Relaxed structures from a DFT study of the ligand transfer O* + PCl3 → O-PCl2* + Cl*, which hands Cl to a top Sn atom (originally bonded to 5 O) on bare rutile SnO2(110)

They can include metastable forms and reference structures, such as a clean host or a free molecule. Learned potentials proposed many of the starting structures, and made any amorphous part.

A slab (Cl3O96PSn48), relaxed in r2SCAN+rVV10 with the first 72 atoms held:
148
Lattice="11.7086 0 0 4.0184 10.9974 0 0 0 30" pbc="T T F"
O 7.163 0.916 6
O 9.784 2.749 6
O 12.405 4.582 6
O 3.318 6.415 6
O 5.939 8.248 6
O 8.56 10.081 6
Sn 5.852 0 7.164
Sn 8.473 1.833 7.164
Sn 11.095 3.666 7.164
Sn 13.716 5.498 7.164
Sn 4.628 7.331 7.164
Sn 7.25 9.164 7.164
O 9.682 0.104 7.285
O 4.644 1.728 7.286
O 12.303 1.937 7.285
O 7.265 3.561 7.286
O 3.216 3.77 7.285
O 9.886 5.394 7.286
O 5.837 5.603 7.285
O 12.507 7.226 7.286
O 8.458 7.436 7.285
O 3.42 9.059 7.286
O 11.079 9.269 7.285
O 6.041 10.892 7.286
Sn 11.706 0 7.57
Sn 2.619 1.833 7.57
Sn 5.24 3.666 7.57
Sn 7.861 5.498 7.57
Sn 10.482 7.331 7.57
Sn 13.104 9.164 7.57
O 7.163 0.916 8.616
O 9.784 2.749 8.616
O 12.405 4.582 8.616
O 3.318 6.415 8.616
O 5.939 8.248 8.616
O 8.56 10.08 8.616
O 11.706 0 9.556
O 2.619 1.833 9.556
O 5.24 3.666 9.556
O 7.861 5.499 9.556
O 10.482 7.332 9.556
O 13.103 9.165 9.556
Sn 7.163 0.916 10.634
Sn 9.784 2.749 10.634
Sn 12.405 4.582 10.634
Sn 3.317 6.415 10.634
Sn 5.939 8.248 10.634
Sn 8.56 10.081 10.634
O 9.226 0.756 10.745
O 5.099 1.077 10.744
O 11.847 2.589 10.745
O 7.72 2.91 10.744
O 2.76 4.421 10.745
O 10.341 4.743 10.744
O 5.381 6.254 10.745
O 12.962 6.576 10.744
O 8.002 8.087 10.745
O 3.875 8.409 10.744
O 10.623 9.92 10.745
O 6.496 10.242 10.744
Sn 1.308 0.916 10.898
Sn 3.929 2.749 10.898
Sn 6.551 4.582 10.898
Sn 9.172 6.415 10.898
Sn 11.793 8.248 10.898
Sn 14.414 10.081 10.898
O 11.706 0 12.166
O 2.619 1.833 12.166
O 5.24 3.666 12.166
O 7.861 5.498 12.166
O 10.482 7.331 12.166
O 13.104 9.164 12.166
O 7.149 0.931 12.733
O 9.797 2.732 12.731
O 12.42 4.562 12.73
O 3.331 6.396 12.732
O 5.931 8.265 12.733
O 8.548 10.099 12.733
Sn 5.854 -0.001 14
Sn 8.473 1.832 14.002
Sn 11.093 3.664 13.994
Sn 2.009 5.5 13.995
Sn 4.63 7.332 14.003
Sn 7.25 9.163 13.999
O 7.317 3.512 14.149
O 3.449 8.994 14.147
O 9.632 0.153 14.153
O 4.673 1.68 14.22
Sn 2.62 1.832 14.242
O 12.274 1.985 14.223
Sn 5.26 3.678 14.209
O 3.182 3.814 14.222
O 9.93 5.338 14.165
O 5.81 5.668 14.155
O 12.546 7.167 14.163
O 8.421 7.495 14.171
O 11.037 9.324 14.169
O 6.077 10.848 14.22
Sn 15.707 10.983 14.209
Sn 7.871 5.503 14.261
Sn 10.484 7.331 14.259
Sn 13.097 9.158 14.261
O 12.41 4.575 15.341
O 8.552 10.091 15.349
O 7.151 0.928 15.36
O 9.794 2.741 15.357
O 3.322 6.403 15.358
O 5.933 8.264 15.36
O 5.327 3.719 16.232
O 15.646 10.931 16.231
O 7.882 5.506 16.302
O 10.489 7.327 16.298
O 13.09 9.148 16.302
O 2.625 1.827 16.405
Sn 9.786 2.741 17.346
Sn 12.396 4.597 17.317
Sn 3.325 6.412 17.348
Sn 8.57 10.066 17.33
Sn 7.161 0.921 17.35
Sn 5.935 8.251 17.35
Sn 1.188 0.827 17.522
Sn 4.056 2.833 17.524
O 9.193 0.801 17.646
O 5.35 6.302 17.647
O 5.086 1.042 17.677
O 11.862 2.62 17.652
O 7.755 2.861 17.657
O 2.726 4.42 17.659
O 10.389 4.669 17.664
O 13.017 6.506 17.666
O 7.954 8.151 17.652
O 3.91 8.361 17.658
O 10.58 9.988 17.654
O 6.533 10.241 17.679
Sn 6.604 4.617 17.762
Sn 9.185 6.421 17.752
Sn 11.785 8.24 17.753
Sn 14.364 10.046 17.762
O 11.714 0.023 18.878
O 5.22 3.665 18.877
O 10.488 7.324 18.936
O 7.885 5.517 18.956
O 13.083 9.146 18.956
O 2.584 1.866 19.22
P 2.301 2.242 20.639
Cl 12.819 3.827 20.773
Cl 1.409 0.79 21.613
Cl 3.943 2.703 21.61

A slab (Cl3O96PSn48), relaxed in r2SCAN+rVV10 with the first 72 atoms held:
148
Lattice="11.7086 0 0 4.0184 10.9974 0 0 0 30" pbc="T T F"
O 7.163 0.916 6
O 9.784 2.749 6
O 12.405 4.582 6
O 3.318 6.415 6
O 5.939 8.248 6
O 8.56 10.081 6
Sn 5.852 0 7.164
Sn 8.473 1.833 7.164
Sn 11.095 3.666 7.164
Sn 13.716 5.498 7.164
Sn 4.628 7.331 7.164
Sn 7.25 9.164 7.164
O 9.682 0.104 7.285
O 4.644 1.728 7.286
O 12.303 1.937 7.285
O 7.265 3.561 7.286
O 3.216 3.77 7.285
O 9.886 5.394 7.286
O 5.837 5.603 7.285
O 12.507 7.226 7.286
O 8.458 7.436 7.285
O 3.42 9.059 7.286
O 11.079 9.269 7.285
O 6.041 10.892 7.286
Sn 11.706 0 7.57
Sn 2.619 1.833 7.57
Sn 5.24 3.666 7.57
Sn 7.861 5.498 7.57
Sn 10.482 7.331 7.57
Sn 13.104 9.164 7.57
O 7.163 0.916 8.616
O 9.784 2.749 8.616
O 12.405 4.582 8.616
O 3.318 6.415 8.616
O 5.939 8.248 8.616
O 8.56 10.08 8.616
O 11.706 0 9.556
O 2.619 1.833 9.556
O 5.24 3.666 9.556
O 7.861 5.499 9.556
O 10.482 7.332 9.556
O 13.103 9.165 9.556
Sn 7.163 0.916 10.634
Sn 9.784 2.749 10.634
Sn 12.405 4.582 10.634
Sn 3.317 6.415 10.634
Sn 5.939 8.248 10.634
Sn 8.56 10.081 10.634
O 9.226 0.756 10.745
O 5.099 1.077 10.744
O 11.847 2.589 10.745
O 7.72 2.91 10.744
O 2.76 4.421 10.745
O 10.341 4.743 10.744
O 5.381 6.254 10.745
O 12.962 6.576 10.744
O 8.002 8.087 10.745
O 3.875 8.409 10.744
O 10.623 9.92 10.745
O 6.496 10.242 10.744
Sn 1.308 0.916 10.898
Sn 3.929 2.749 10.898
Sn 6.551 4.582 10.898
Sn 9.172 6.415 10.898
Sn 11.793 8.248 10.898
Sn 14.414 10.081 10.898
O 11.706 0 12.166
O 2.619 1.833 12.166
O 5.24 3.666 12.166
O 7.861 5.498 12.166
O 10.482 7.331 12.166
O 13.104 9.164 12.166
O 7.149 0.933 12.731
O 9.797 2.735 12.732
O 12.418 4.563 12.731
O 3.327 6.398 12.732
O 5.928 8.267 12.732
O 8.545 10.101 12.731
Sn 5.853 0.001 13.996
Sn 8.474 1.833 14.001
Sn 11.092 3.666 13.998
Sn 13.716 5.501 13.997
Sn 4.628 7.333 14.002
Sn 7.248 9.162 13.997
O 9.631 0.154 14.15
O 7.316 3.512 14.15
O 5.808 5.67 14.148
O 4.673 1.681 14.223
Sn 2.618 1.833 14.241
O 12.272 1.985 14.218
Sn 5.259 3.681 14.208
O 3.181 3.815 14.222
O 9.928 5.339 14.167
O 12.544 7.168 14.167
O 8.42 7.495 14.165
O 3.447 8.996 14.152
O 11.036 9.325 14.164
O 6.075 10.848 14.22
Sn 15.706 10.985 14.211
Sn 7.869 5.504 14.263
Sn 10.482 7.332 14.258
Sn 13.095 9.16 14.261
O 12.412 4.573 15.345
O 8.554 10.089 15.344
O 7.153 0.925 15.355
O 9.795 2.738 15.359
O 3.323 6.402 15.357
O 5.932 8.263 15.36
O 5.326 3.732 16.23
O 15.643 10.942 16.235
O 7.873 5.509 16.304
O 10.481 7.335 16.295
O 13.085 9.155 16.302
O 2.611 1.832 16.398
Sn 7.162 0.923 17.343
Sn 12.394 4.598 17.325
Sn 3.322 6.414 17.346
Sn 8.57 10.066 17.322
Sn 9.785 2.744 17.35
Sn 5.932 8.251 17.351
Sn 1.184 0.83 17.532
Sn 4.048 2.835 17.507
O 5.088 1.046 17.645
O 10.383 4.674 17.648
O 7.951 8.152 17.65
O 9.192 0.804 17.652
O 11.862 2.625 17.68
O 7.752 2.862 17.655
O 2.725 4.425 17.659
O 5.345 6.301 17.66
Sn 9.18 6.421 17.749
O 13.013 6.511 17.656
O 3.907 8.362 17.65
O 10.578 9.993 17.665
O 6.535 10.245 17.683
Sn 6.597 4.615 17.772
Sn 11.78 8.241 17.751
Sn 14.361 10.046 17.764
O 0.011 0.009 18.884
O 5.215 3.64 18.879
O 10.48 7.33 18.932
O 7.884 5.515 18.957
O 13.077 9.148 18.955
O 2.684 1.873 19.181
P 2.925 1.888 20.657
Cl 4.65 1.065 21.139
Cl 2.922 3.716 21.389
Cl 1.526 0.881 21.598

A slab (Cl3O96PSn48), relaxed in r2SCAN+rVV10 with the first 72 atoms held:
148
Lattice="11.7086 0 0 4.0184 10.9974 0 0 0 30" pbc="T T F"
O 7.163 0.916 6
O 9.784 2.749 6
O 12.405 4.582 6
O 3.318 6.415 6
O 5.939 8.248 6
O 8.56 10.081 6
Sn 5.852 0 7.164
Sn 8.473 1.833 7.164
Sn 11.095 3.666 7.164
Sn 13.716 5.498 7.164
Sn 4.628 7.331 7.164
Sn 7.25 9.164 7.164
O 9.682 0.104 7.285
O 4.644 1.728 7.286
O 12.303 1.937 7.285
O 7.265 3.561 7.286
O 3.216 3.77 7.285
O 9.886 5.394 7.286
O 5.837 5.603 7.285
O 12.507 7.226 7.286
O 8.458 7.436 7.285
O 3.42 9.059 7.286
O 11.079 9.269 7.285
O 6.041 10.892 7.286
Sn 11.706 0 7.57
Sn 2.619 1.833 7.57
Sn 5.24 3.666 7.57
Sn 7.861 5.498 7.57
Sn 10.482 7.331 7.57
Sn 13.104 9.164 7.57
O 7.163 0.916 8.616
O 9.784 2.749 8.616
O 12.405 4.582 8.616
O 3.318 6.415 8.616
O 5.939 8.248 8.616
O 8.56 10.08 8.616
O 11.706 0 9.556
O 2.619 1.833 9.556
O 5.24 3.666 9.556
O 7.861 5.499 9.556
O 10.482 7.332 9.556
O 13.103 9.165 9.556
Sn 7.163 0.916 10.634
Sn 9.784 2.749 10.634
Sn 12.405 4.582 10.634
Sn 3.317 6.415 10.634
Sn 5.939 8.248 10.634
Sn 8.56 10.081 10.634
O 9.226 0.756 10.745
O 5.099 1.077 10.744
O 11.847 2.589 10.745
O 7.72 2.91 10.744
O 2.76 4.421 10.745
O 10.341 4.743 10.744
O 5.381 6.254 10.745
O 12.962 6.576 10.744
O 8.002 8.087 10.745
O 3.875 8.409 10.744
O 10.623 9.92 10.745
O 6.496 10.242 10.744
Sn 1.308 0.916 10.898
Sn 3.929 2.749 10.898
Sn 6.551 4.582 10.898
Sn 9.172 6.415 10.898
Sn 11.793 8.248 10.898
Sn 14.414 10.081 10.898
O 11.706 0 12.166
O 2.619 1.833 12.166
O 5.24 3.666 12.166
O 7.861 5.498 12.166
O 10.482 7.331 12.166
O 13.104 9.164 12.166
O 7.159 0.888 12.717
O 9.804 2.781 12.724
O 3.281 6.406 12.723
O 5.967 8.242 12.717
O 8.572 10.064 12.736
O 12.396 4.595 12.752
Sn 4.623 7.327 13.95
Sn 8.479 1.835 13.95
Sn 7.257 9.17 14.022
Sn 9.863 10.992 14.022
O 9.651 0.165 14.114
O 4.684 1.67 14.135
O 7.297 3.498 14.102
Sn 11.115 3.676 14.061
Sn 13.699 5.483 14.06
O 5.788 5.653 14.111
O 3.466 9.008 14.105
O 6.082 10.835 14.134
Sn 0.004 0 14.248
O 12.269 1.988 14.152
O 3.18 3.82 14.154
O 9.919 5.352 14.192
Sn 7.844 5.485 14.205
O 12.536 7.18 14.186
Sn 10.486 7.33 14.244
O 8.43 7.485 14.191
Sn 13.12 9.174 14.212
O 11.042 9.314 14.185
Sn 2.621 1.83 14.255
Sn 5.238 3.661 14.252
O 7.178 0.931 15.315
O 9.753 2.737 15.314
O 3.339 6.439 15.316
O 5.92 8.237 15.311
O 12.406 4.583 15.435
O 8.557 10.087 15.384
O 7.77 5.444 16.207
O 13.173 9.223 16.216
O 2.642 1.803 16.268
O 5.264 3.643 16.272
O 10.488 7.337 16.335
O 4.033 10.97 16.266
Sn 7.171 0.921 17.295
Sn 9.779 2.748 17.296
Sn 3.318 6.423 17.298
Sn 5.933 8.242 17.291
Sn 8.562 10.077 17.417
O 11.772 2.604 17.505
O 2.772 4.501 17.511
Sn 12.41 4.574 17.543
O 10.316 4.709 17.46
Sn 9.081 6.338 17.493
O 12.999 6.59 17.482
O 7.973 8.089 17.477
Sn 11.894 8.312 17.542
O 10.631 9.948 17.496
O 9.186 0.806 17.595
O 5.171 1.022 17.605
O 7.761 2.859 17.622
O 5.347 6.31 17.604
O 3.913 8.355 17.61
O 6.523 10.156 17.601
Sn 1.31 0.922 17.709
Sn 3.928 2.753 17.71
Sn 6.519 4.562 17.743
Sn 14.451 10.107 17.726
O 7.877 5.544 18.838
O 13.089 9.173 18.846
O 0.016 0.009 18.902
O 2.631 1.822 18.871
O 5.231 3.65 18.91
O 10.369 7.44 18.948
Cl 12.295 4.709 19.907
Cl 8.766 9.769 20.031
P 9.803 7.736 20.395
Cl 11.412 8.462 21.373

A slab (Cl3O96PSn48), relaxed in r2SCAN+rVV10 with the first 72 atoms held:
148
Lattice="11.7086 0 0 4.0184 10.9974 0 0 0 30" pbc="T T F"
O 7.163 0.916 6
O 9.784 2.749 6
O 12.405 4.582 6
O 3.318 6.415 6
O 5.939 8.248 6
O 8.56 10.081 6
Sn 5.852 0 7.164
Sn 8.473 1.833 7.164
Sn 11.095 3.666 7.164
Sn 13.716 5.498 7.164
Sn 4.628 7.331 7.164
Sn 7.25 9.164 7.164
O 9.682 0.104 7.285
O 4.644 1.728 7.286
O 12.303 1.937 7.285
O 7.265 3.561 7.286
O 3.216 3.77 7.285
O 9.886 5.394 7.286
O 5.837 5.603 7.285
O 12.507 7.226 7.286
O 8.458 7.436 7.285
O 3.42 9.059 7.286
O 11.079 9.269 7.285
O 6.041 10.892 7.286
Sn 11.706 0 7.57
Sn 2.619 1.833 7.57
Sn 5.24 3.666 7.57
Sn 7.861 5.498 7.57
Sn 10.482 7.331 7.57
Sn 13.104 9.164 7.57
O 7.163 0.916 8.616
O 9.784 2.749 8.616
O 12.405 4.582 8.616
O 3.318 6.415 8.616
O 5.939 8.248 8.616
O 8.56 10.08 8.616
O 11.706 0 9.556
O 2.619 1.833 9.556
O 5.24 3.666 9.556
O 7.861 5.499 9.556
O 10.482 7.332 9.556
O 13.103 9.165 9.556
Sn 7.163 0.916 10.634
Sn 9.784 2.749 10.634
Sn 12.405 4.582 10.634
Sn 3.317 6.415 10.634
Sn 5.939 8.248 10.634
Sn 8.56 10.081 10.634
O 9.226 0.756 10.745
O 5.099 1.077 10.744
O 11.847 2.589 10.745
O 7.72 2.91 10.744
O 2.76 4.421 10.745
O 10.341 4.743 10.744
O 5.381 6.254 10.745
O 12.962 6.576 10.744
O 8.002 8.087 10.745
O 3.875 8.409 10.744
O 10.623 9.92 10.745
O 6.496 10.242 10.744
Sn 1.308 0.916 10.898
Sn 3.929 2.749 10.898
Sn 6.551 4.582 10.898
Sn 9.172 6.415 10.898
Sn 11.793 8.248 10.898
Sn 14.414 10.081 10.898
O 11.706 0 12.166
O 2.619 1.833 12.166
O 5.24 3.666 12.166
O 7.861 5.498 12.166
O 10.482 7.331 12.166
O 13.104 9.164 12.166
O 7.188 0.908 12.715
O 9.821 2.749 12.741
O 3.288 6.408 12.725
O 5.933 8.258 12.715
O 8.549 10.087 12.718
O 12.406 4.556 12.756
Sn 5.857 0.001 13.974
Sn 8.491 1.843 13.994
Sn 4.621 7.321 13.962
Sn 7.25 9.161 13.988
O 4.694 1.672 14.1
O 7.308 3.508 14.127
Sn 11.106 3.674 14.09
O 3.191 3.826 14.145
Sn 13.695 5.482 14.056
O 5.798 5.658 14.131
O 12.536 7.169 14.13
O 8.413 7.494 14.133
O 11.033 9.323 14.125
O 9.656 0.151 14.178
Sn 2.636 1.84 14.21
O 12.272 1.969 14.211
O 9.917 5.344 14.153
Sn 7.861 5.497 14.249
O 3.461 9.012 14.155
Sn 13.094 9.152 14.214
O 6.072 10.834 14.165
Sn 4.017 10.99 14.239
Sn 5.251 3.664 14.25
Sn 10.478 7.327 14.254
O 7.149 0.915 15.31
O 3.337 6.453 15.32
O 5.929 8.25 15.32
O 8.55 10.09 15.332
O 9.758 2.737 15.363
O 12.415 4.585 15.433
O 2.734 1.802 16.208
O 13.069 9.124 16.22
O 5.289 3.634 16.268
O 7.824 5.528 16.266
O 10.448 7.362 16.267
O 4.049 10.921 16.336
Sn 7.156 0.901 17.289
Sn 3.323 6.42 17.302
Sn 5.955 8.227 17.296
Sn 8.558 10.081 17.317
O 11.819 2.564 17.431
Sn 9.785 2.736 17.385
O 2.797 4.478 17.44
O 9.197 0.748 17.451
Sn 1.392 0.978 17.506
Sn 12.422 4.577 17.548
O 10.352 4.671 17.483
O 13.039 6.575 17.494
O 5.132 1.013 17.627
O 7.744 2.814 17.598
O 5.338 6.318 17.606
O 7.962 8.154 17.62
O 10.587 9.964 17.59
Sn 14.33 10.02 17.566
O 6.495 10.189 17.627
Sn 3.958 2.783 17.727
Sn 6.564 4.568 17.715
Sn 9.182 6.38 17.707
Sn 11.776 8.211 17.718
O 3.933 8.398 17.653
O 2.595 1.81 18.821
O 5.258 3.674 18.905
O 7.864 5.487 18.883
O 10.466 7.322 18.885
O 13.101 9.193 18.853
O 11.635 0.161 18.976
Cl 12.526 4.574 19.905
Cl 9.815 2.321 20.023
P 11.504 0.89 20.389
Cl 14.446 10.529 21.451

A slab (Cl3O96PSn48), relaxed in r2SCAN+rVV10 with the first 72 atoms held:
148
Lattice="11.7086 0 0 4.0184 10.9974 0 0 0 30" pbc="T T F"
O 7.163 0.916 6
O 9.784 2.749 6
O 12.405 4.582 6
O 3.318 6.415 6
O 5.939 8.248 6
O 8.56 10.081 6
Sn 5.852 0 7.164
Sn 8.473 1.833 7.164
Sn 11.095 3.666 7.164
Sn 13.716 5.498 7.164
Sn 4.628 7.331 7.164
Sn 7.25 9.164 7.164
O 9.682 0.104 7.285
O 4.644 1.728 7.286
O 12.303 1.937 7.285
O 7.265 3.561 7.286
O 3.216 3.77 7.285
O 9.886 5.394 7.286
O 5.837 5.603 7.285
O 12.507 7.226 7.286
O 8.458 7.436 7.285
O 3.42 9.059 7.286
O 11.079 9.269 7.285
O 6.041 10.892 7.286
Sn 11.706 0 7.57
Sn 2.619 1.833 7.57
Sn 5.24 3.666 7.57
Sn 7.861 5.498 7.57
Sn 10.482 7.331 7.57
Sn 13.104 9.164 7.57
O 7.163 0.916 8.616
O 9.784 2.749 8.616
O 12.405 4.582 8.616
O 3.318 6.415 8.616
O 5.939 8.248 8.616
O 8.56 10.08 8.616
O 11.706 0 9.556
O 2.619 1.833 9.556
O 5.24 3.666 9.556
O 7.861 5.499 9.556
O 10.482 7.332 9.556
O 13.103 9.165 9.556
Sn 7.163 0.916 10.634
Sn 9.784 2.749 10.634
Sn 12.405 4.582 10.634
Sn 3.317 6.415 10.634
Sn 5.939 8.248 10.634
Sn 8.56 10.081 10.634
O 9.226 0.756 10.745
O 5.099 1.077 10.744
O 11.847 2.589 10.745
O 7.72 2.91 10.744
O 2.76 4.421 10.745
O 10.341 4.743 10.744
O 5.381 6.254 10.745
O 12.962 6.576 10.744
O 8.002 8.087 10.745
O 3.875 8.409 10.744
O 10.623 9.92 10.745
O 6.496 10.242 10.744
Sn 1.308 0.916 10.898
Sn 3.929 2.749 10.898
Sn 6.551 4.582 10.898
Sn 9.172 6.415 10.898
Sn 11.793 8.248 10.898
Sn 14.414 10.081 10.898
O 11.706 0 12.166
O 2.619 1.833 12.166
O 5.24 3.666 12.166
O 7.861 5.498 12.166
O 10.482 7.331 12.166
O 13.104 9.164 12.166
O 7.135 0.923 12.717
O 9.82 2.758 12.723
O 3.296 6.384 12.724
O 5.942 8.277 12.717
O 8.547 10.099 12.736
O 12.414 4.57 12.752
Sn 8.479 1.837 13.95
Sn 4.622 7.329 13.95
Sn 7.257 9.169 14.022
Sn 9.862 10.992 14.022
O 9.635 0.157 14.105
O 7.313 3.512 14.111
Sn 11.11 3.682 14.06
Sn 13.695 5.489 14.061
O 5.805 5.666 14.101
O 8.418 7.494 14.134
O 3.45 8.999 14.114
O 11.037 9.327 14.133
O 4.671 1.679 14.191
Sn 2.615 1.835 14.244
O 12.274 1.984 14.185
Sn 5.257 3.679 14.205
O 3.182 3.812 14.192
O 9.921 5.344 14.154
O 12.541 7.176 14.153
Sn 13.098 9.165 14.248
O 6.078 10.848 14.185
Sn 15.708 10.988 14.212
Sn 7.863 5.504 14.252
Sn 10.48 7.334 14.255
O 7.182 0.927 15.311
O 9.763 2.725 15.316
O 3.349 6.428 15.314
O 5.924 8.233 15.315
O 12.404 4.581 15.435
O 8.563 10.075 15.384
O 5.331 3.721 16.207
O 15.655 10.94 16.216
O 2.612 1.829 16.335
O 7.836 5.522 16.272
O 10.459 7.362 16.268
O 13.085 9.193 16.266
Sn 7.168 0.923 17.29
Sn 9.783 2.741 17.298
Sn 3.322 6.417 17.296
Sn 5.931 8.243 17.295
Sn 8.557 10.085 17.417
Sn 1.207 0.852 17.542
O 5.128 1.076 17.476
O 11.811 2.575 17.483
Sn 4.02 2.827 17.493
O 2.786 4.456 17.458
Sn 12.4 4.591 17.543
O 10.33 4.664 17.511
O 13.038 6.561 17.502
O 6.488 10.214 17.497
O 9.188 0.809 17.611
O 7.753 2.855 17.602
O 5.34 6.306 17.622
O 7.93 8.143 17.608
O 3.915 8.359 17.594
O 10.597 10.007 17.602
Sn 6.581 4.602 17.743
Sn 9.173 6.411 17.71
Sn 11.791 8.243 17.709
Sn 14.377 10.055 17.727
O 5.224 3.62 18.838
O 4.03 10.988 18.846
O 2.733 1.727 18.947
O 7.871 5.513 18.91
O 10.471 7.343 18.871
O 13.086 9.154 18.902
Cl 12.523 4.463 19.907
Cl 8.357 10.403 20.033
P 3.298 1.433 20.396
Cl 1.689 0.704 21.372

A slab (Cl3O96PSn48), relaxed in r2SCAN+rVV10 with the first 72 atoms held:
148
Lattice="11.7086 0 0 4.0184 10.9974 0 0 0 30" pbc="T T F"
O 7.163 0.916 6
O 9.784 2.749 6
O 12.405 4.582 6
O 3.318 6.415 6
O 5.939 8.248 6
O 8.56 10.081 6
Sn 5.852 0 7.164
Sn 8.473 1.833 7.164
Sn 11.095 3.666 7.164
Sn 13.716 5.498 7.164
Sn 4.628 7.331 7.164
Sn 7.25 9.164 7.164
O 9.682 0.104 7.285
O 4.644 1.728 7.286
O 12.303 1.937 7.285
O 7.265 3.561 7.286
O 3.216 3.77 7.285
O 9.886 5.394 7.286
O 5.837 5.603 7.285
O 12.507 7.226 7.286
O 8.458 7.436 7.285
O 3.42 9.059 7.286
O 11.079 9.269 7.285
O 6.041 10.892 7.286
Sn 11.706 0 7.57
Sn 2.619 1.833 7.57
Sn 5.24 3.666 7.57
Sn 7.861 5.498 7.57
Sn 10.482 7.331 7.57
Sn 13.104 9.164 7.57
O 7.163 0.916 8.616
O 9.784 2.749 8.616
O 12.405 4.582 8.616
O 3.318 6.415 8.616
O 5.939 8.248 8.616
O 8.56 10.08 8.616
O 11.706 0 9.556
O 2.619 1.833 9.556
O 5.24 3.666 9.556
O 7.861 5.499 9.556
O 10.482 7.332 9.556
O 13.103 9.165 9.556
Sn 7.163 0.916 10.634
Sn 9.784 2.749 10.634
Sn 12.405 4.582 10.634
Sn 3.317 6.415 10.634
Sn 5.939 8.248 10.634
Sn 8.56 10.081 10.634
O 9.226 0.756 10.745
O 5.099 1.077 10.744
O 11.847 2.589 10.745
O 7.72 2.91 10.744
O 2.76 4.421 10.745
O 10.341 4.743 10.744
O 5.381 6.254 10.745
O 12.962 6.576 10.744
O 8.002 8.087 10.745
O 3.875 8.409 10.744
O 10.623 9.92 10.745
O 6.496 10.242 10.744
Sn 1.308 0.916 10.898
Sn 3.929 2.749 10.898
Sn 6.551 4.582 10.898
Sn 9.172 6.415 10.898
Sn 11.793 8.248 10.898
Sn 14.414 10.081 10.898
O 11.706 0 12.166
O 2.619 1.833 12.166
O 5.24 3.666 12.166
O 7.861 5.498 12.166
O 10.482 7.331 12.166
O 13.104 9.164 12.166
O 7.188 0.908 12.715
O 9.821 2.749 12.741
O 3.288 6.408 12.725
O 5.933 8.259 12.715
O 8.549 10.087 12.718
O 12.406 4.556 12.756
Sn 5.857 0.001 13.974
Sn 8.491 1.843 13.994
Sn 4.621 7.321 13.962
Sn 7.25 9.161 13.988
O 4.694 1.672 14.1
O 7.308 3.508 14.127
Sn 11.106 3.675 14.091
O 3.191 3.826 14.144
Sn 13.695 5.482 14.056
O 5.798 5.658 14.131
O 12.536 7.169 14.13
O 8.413 7.494 14.133
O 11.033 9.323 14.124
O 9.656 0.151 14.178
Sn 2.636 1.84 14.21
O 12.272 1.969 14.211
O 9.917 5.344 14.153
Sn 7.861 5.497 14.249
O 3.461 9.012 14.156
Sn 13.094 9.152 14.214
O 6.072 10.834 14.165
Sn 4.017 10.99 14.239
Sn 5.251 3.664 14.251
Sn 10.478 7.327 14.254
O 7.149 0.915 15.31
O 3.337 6.453 15.32
O 5.929 8.25 15.32
O 8.55 10.09 15.332
O 9.758 2.737 15.363
O 12.414 4.586 15.433
O 2.734 1.802 16.208
O 13.069 9.124 16.22
O 5.289 3.634 16.268
O 7.823 5.528 16.266
O 10.448 7.362 16.267
O 4.049 10.921 16.336
Sn 7.156 0.901 17.289
Sn 3.323 6.421 17.302
Sn 5.955 8.227 17.296
Sn 8.558 10.081 17.317
O 11.819 2.565 17.431
Sn 9.785 2.736 17.385
O 2.797 4.478 17.44
O 9.197 0.748 17.452
Sn 1.392 0.979 17.506
Sn 12.422 4.577 17.548
O 10.352 4.671 17.483
O 13.039 6.575 17.494
O 5.132 1.013 17.627
O 7.744 2.814 17.597
O 5.338 6.318 17.607
O 7.962 8.154 17.62
O 10.587 9.965 17.591
Sn 14.33 10.02 17.566
O 6.495 10.189 17.627
Sn 3.958 2.783 17.727
Sn 6.564 4.568 17.715
Sn 9.182 6.38 17.707
Sn 11.776 8.211 17.718
O 3.933 8.399 17.653
O 2.595 1.811 18.821
O 5.258 3.675 18.905
O 7.864 5.487 18.883
O 10.466 7.322 18.885
O 13.101 9.193 18.853
O 11.634 0.161 18.976
Cl 12.527 4.574 19.905
Cl 9.814 2.323 20.021
P 11.503 0.891 20.389
Cl 14.445 10.531 21.451
